Crystal; Symmetry; System; Functional; net magnetic moment μ [μB per atom]; expt.
Cu5NiO4; Pmn21; -; r²SCAN; 0.30; -
CoPd; Pm-3m; -; r²SCAN+rVV10; 1.20; CoPd (Fm-3m): saturation moment per atom 1.16 μB (extrapolated to 0 K and infinite field, magnetic induction)
TaCrN2; P3m1; -; r²SCAN; 0.35; -
MoS8TaV2; P-6m2; +2.25% biaxial strain parallel to (0001), zero out-of-plane strain; GGA-PBEsol; 0.14; -